Simulation summary

Q: What does r2SCAN+rVV10//rev-vdW-DF2 give for the reaction MoO2(acac)2* → MoO(acac)2* + O* on Mo(110) precovered with 1.1 acac per nm² (1.75 nm² cell, acac: acetylacetonate) (remark: the same calculation in rev-vdW-DF2 missed its lab check on clean surfaces' barriers; the program warned about an electronic state; the saddle has no imaginary mode on a rigid slab; the search may have missed a lower arrangement of the layer)?
A: The intrinsic activation energy of the surface step, from the adsorbed reactant is 0.47 eV.

Task: estimate the r2SCAN+rVV10//rev-vdW-DF2 result for cyclo[CH(SiI3)CHCHCHCH](ads) → C5H5(ads) + SiI3(ads) over Co/Si-terminated CoSi2 (110) (remark: the same calculation in rev-vdW-DF2 missed its lab check).
Answer: intrinsic activation energy of the surface step, from the adsorbed reactant 1.11 eV and transition-state level on the energy profile, with the gas-phase reactant as zero -0.91 eV

Task: estimate the RPBE//rev-vdW-DF2 result for HCOOH* dissociation to HCOO* + H* on C2H5/Ru(0001) with 4.9 C2H5 species/nm² (supercell area of 1.02 nm²) (remark: the layer has a lower arrangement that the search missed; the search may have missed a lower arrangement of the layer; the reactant is unbound in this method, so this means little).
Answer: intrinsic activation energy of the surface step, from the adsorbed reactant 0.52 eV

Q: What does rev-vdW-DF2 give for CH2OH* dissociation to CH2* + OH* on NiAl(100)-Al (remark: this method missed its lab check)?
A: The intrinsic activation energy of the surface step, from the adsorbed reactant is 0.52 eV.

Q: What does optB88-vdW//rev-vdW-DF2 give for the reaction Al(CH3)F* → AlF* + CH3* on Al-terminated D023-ZrAl3(110) (remark: the same calculation in rev-vdW-DF2 missed its lab check; the top lies below the separated reactants or products)?
A: The intrinsic activation energy of the surface step, from the adsorbed reactant is 0.54 eV.

Q: What does optB88-vdW//rev-vdW-DF2 give for SiHCl3* dissociation into SiHCl2* and Cl* on Si-terminated NbSi2(10-12) with 11.7 preadsorbed F atoms per nm² (supercell area of 1.53 nm²) (remark: the same calculation in rev-vdW-DF2 missed its lab check on clean surfaces' barriers; the surface itself rearranges; the layer rearranges into a lower form than its reference; the layer has a lower arrangement that the search missed; the barrier may be too high, as the path starts above the reactants' lowest state; counts from the reactant's rearranged layer; the top may be too high, as its layer is in a higher form than the reactant's; may include a further rebuilding of the surface)?
A: The intrinsic activation energy of the surface step, from the adsorbed reactant is 1.55 eV.

Q: What does r2SCAN+rVV10//rev-vdW-DF2 give for the CF3C(O)2CHC(CF3)O* fragmentation step giving CHC(CF3)O* + CF3C(O)O* on an Rh(100) slab (remark: the same calculation in rev-vdW-DF2 missed its lab check)?
A: The intrinsic activation energy of the surface step, from the adsorbed reactant is 0.67 eV.

Task: estimate the RPBE//rev-vdW-DF2 result for the reaction IrCp(CO)2* → IrCp(CO)* + CO* on Ir(211) precovered with 1.6 (Cp) per nm² (supercell area of 1.82 nm²).
Answer: intrinsic activation energy of the surface step, from the adsorbed reactant 0.00 eV, transition-state level on the energy profile, with the gas-phase reactant as zero -2.12 eV and coverage-induced shift of the transition-state energy from its clean-surface value, both relative to the gas phase 0.49 eV

Task: estimate the RPBE//rev-vdW-DF2 result for SiH3Cl* → SiH3* + Cl* on Mo3Si(110), Si-terminated, 3.7 N(CH3)2 nm⁻² precoverage (supercell area of 1.35 nm²) (remark: an adsorbed state may be short-lived; the layer rearranges into a higher form than its reference, and a lower one may exist; the search may have missed a lower arrangement of the layer; the top lies below the separated reactants or products).
Answer: intrinsic activation energy of the surface step, from the adsorbed reactant 0.66 eV

Task: estimate the RPBE//rev-vdW-DF2 result for the reaction Cu(hfac)(cod)* → Cu(cyclo[CH2CH2CHCHCH2CHCHCH])(hfac)* + H* on Al-terminated θ-CuAl2(001) precovered with 15.9 Al per nm² (1.83 nm² cell, cod: 1,5-cyclooctadiene, hfac: hexafluoroacetylacetonate) (remark: the surface itself rearranges).
Answer: intrinsic activation energy of the surface step, from the adsorbed reactant 1.82 eV

Task: estimate the RPBE//rev-vdW-DF2 result for the reaction Ni(iPr-amd)2* → Ni(iPr-amd)* + iPr-amd* on Ni/Si-terminated NiSi(010) (axes b < a < c) (iPr-amd: N,N'-diisopropylacetamidinate) (remark: the surface itself rearranges; may include a sideways shift of the top layer, which this method favours).
Answer: intrinsic activation energy of the surface step, from the adsorbed reactant 0.87 eV

Q: What does rev-vdW-DF2 give for formation of cyclo[CCCCCHCH]* and H* from cyclo[CCCCHCHCH]* on the Ti5Si3(0001) facet with Si/Ti termination (remark: this method missed its lab check; the program warned about an electronic state)?
A: The intrinsic activation energy of the surface step, from the adsorbed reactant is 2.37 eV.

Task: estimate the optB88-vdW//rev-vdW-DF2 result for the reaction vtms* → Si(CH3)2(CHCH2)* + CH3* on Al/Cu-terminated η2-CuAl(001) (axes b < c < a) (vtms: vinyltrimethylsilane, SiC5H12) (remark: the same calculation in rev-vdW-DF2 missed its lab check).
Answer: intrinsic activation energy of the surface step, from the adsorbed reactant 1.62 eV and transition-state level on the energy profile, with the gas-phase reactant as zero -0.21 eV

Task: estimate the rev-vdW-DF2 result for the reaction Ni(CH2CHCH2)(Cp)* → Ni(CH2CHCH2)* + (Cp)* on Ni-terminated δ-Ni2Si(100) (axes b < a < c) precovered with 2.9 N(CH3)2 per nm² (1.05 nm² cell) (remark: this method missed its lab check on clean surfaces' barriers; the layer rearranges into a higher form than its reference, and a lower one may exist; an adsorbate's ring lies on the surface, and has nearly left its metal; the barrier may be too high, as the path starts above the reactants' lowest state).
Answer: intrinsic activation energy of the surface step, from the adsorbed reactant 1.01 eV

Q: What does optB88-vdW//rev-vdW-DF2 give for bond cleavage in adsorbed CH3CH2CH yielding CH3CH2C* + H* on the Mo/Si termination of tetragonal MoSi2(110) (remark: the same calculation in rev-vdW-DF2 missed its lab check)?
A: The intrinsic activation energy of the surface step, from the adsorbed reactant is 0.19 eV.

Q: What does r2SCAN+rVV10//rev-vdW-DF2 give for the reaction CO* → C* + O* on Al-terminated γ-TiAl(110) precovered with 17.5 Al per nm² (supercell area of 1.37 nm²) (remark: the same calculation in rev-vdW-DF2 missed its lab check on clean surfaces' barriers; the slab's lower magnetic state isn't used)?
A: The intrinsic activation energy of the surface step, from the adsorbed reactant is 0.08 eV, the Ea of the reverse step, with the products adsorbed apart as the reference is 1.90 eV, the transition-state level on the energy profile, with the gas-phase reactant as zero is -0.62 eV and the coverage-induced shift of the transition-state energy from its clean-surface value, both relative to the gas phase is 0.69 eV.

Q: What does r2SCAN+rVV10//rev-vdW-DF2 give for the reaction CH2CNHCH2* → CH2CNHCH* + H* on Ni(111) (remark: the same calculation in rev-vdW-DF2 missed its lab check)?
A: The intrinsic activation energy of the surface step, from the adsorbed reactant is 0.51 eV.

Task: estimate the RPBE//rev-vdW-DF2 result for the reaction Si2H6* → SiH3SiH2* + H* on Ru/Si-terminated CsCl-type RuSi(110) precovered with 14.4 Si per nm² (0.97 nm² cell) (remark: the reactant is unbound in this method, so this means little).
Answer: intrinsic activation energy of the surface step, from the adsorbed reactant 0.83 eV

Task: estimate the optB88-vdW//rev-vdW-DF2 result for C2H6_ads → C2H5_ads + H_ads on aluminum-terminated Ni2Al3(10-11) (remark: the same calculation in rev-vdW-DF2 missed its lab check).
Answer: intrinsic activation energy of the surface step, from the adsorbed reactant 1.10 eV and transition-state level on the energy profile, with the gas-phase reactant as zero 0.83 eV

Q: What does optB88-vdW//rev-vdW-DF2 give for acetylacetonate deligation of adsorbed Al(acac)(CH3)2 to Al(CH3)2* + acac* on the Pt(111) surface (acac: acetylacetonate) (remark: the same calculation in rev-vdW-DF2 missed its lab check; a bond is so stretched that an adsorbate may be little more than its pieces; a reactant or product has no intact minimum; further bonds break past the saddle)?
A: The intrinsic activation energy of the surface step, from the adsorbed reactant is 0.68 eV.

Task: estimate the RPBE//rev-vdW-DF2 result for the reaction CoCp(CO)2* → Co(cyclo[CCHCHCHCH])(CO)2* + H* on Co/Si-terminated CoSi(100) precovered with 1.9 (Cp) per nm² (supercell area of 1.56 nm²) (remark: an adsorbed state may be short-lived).
Answer: intrinsic activation energy of the surface step, from the adsorbed reactant 0.47 eV

Q: What does RPBE//rev-vdW-DF2 give for the reaction Hf(NH2)CpCl3* → HfCpCl3* + NH2* on Hf/N-terminated HfN(100)?
A: The intrinsic activation energy of the surface step, from the adsorbed reactant is 1.16 eV.

Q: What does optB88-vdW//rev-vdW-DF2 give for the reaction WH2Cp2* → WH2(cyclo[CCHCHCHCH])(Cp)* + H* on W(110) (remark: the same calculation in rev-vdW-DF2 missed its lab check; an adsorbate's ring lies on the surface, and has nearly left its metal; it probably has a faster way to split)?
A: The intrinsic activation energy of the surface step, from the adsorbed reactant is 0.79 eV.

Q: What does optB88-vdW//rev-vdW-DF2 give for decomposition of surface-bound Al(CH3O) to surface-bound Al and CH3O on Al-terminated Al3Ta(110) (remark: the same calculation in rev-vdW-DF2 missed its lab check)?
A: The intrinsic activation energy of the surface step, from the adsorbed reactant is 0.26 eV.

Q: What does r2SCAN+rVV10//rev-vdW-DF2 give for the reaction SiI3* → SiI2* + I* on Si-terminated Mo5Si3(110) (remark: the same calculation in rev-vdW-DF2 missed its lab check; the barrier may be too low, as DFT didn't follow the whole path; the saddle is mainly another motion than the bond's breaking)?
A: The intrinsic activation energy of the surface step, from the adsorbed reactant is 0.08 eV.

Q: What does RPBE//rev-vdW-DF2 give for cyclo[CCHCHCHCHCH]* → cyclo[CCCHCHCHCH]* + H* on the Si/Ti-terminated C54-TiSi2(131) surface (axes a < b < c)?
A: The intrinsic activation energy of the surface step, from the adsorbed reactant is 1.02 eV.

Task: estimate the RPBE//rev-vdW-DF2 result for AlH(CH3)2* → AlH(CH3)* + CH3* on Al/Ir-terminated IrAl(110) with 15.6 Ir/nm² preadsorbed (supercell area of 1.02 nm²) (remark: a bond is so stretched that an adsorbate may be little more than its pieces; a pose with a barely broken bond is lower; an adsorbed state may be short-lived; it may split as it lands; further bonds break past the saddle).
Answer: intrinsic activation energy of the surface step, from the adsorbed reactant 0.45 eV

Q: What does rev-vdW-DF2 give for the dissociation step Al(N(CH3)2)3F(ad) → Al(N(CH3)2)3(ad) + F(ad) on the Al/Ru-terminated RuAl(110) slab (remark: this method missed its lab check; a much lower path may exist)?
A: The intrinsic activation energy of the surface step, from the adsorbed reactant is 1.15 eV.

Task: estimate the RPBE//rev-vdW-DF2 result for the reaction Co(CH3C(O)CHC(CH2)O)(acac)2* → Co(acac)2* + CH3C(O)CHC(CH2)O* on Co(0001) (acac: acetylacetonate) (remark: close to its periodic image, so may depend on the cell's size; only an estimate, as no saddle converged).
Answer: intrinsic activation energy of the surface step, from the adsorbed reactant 1.65 eV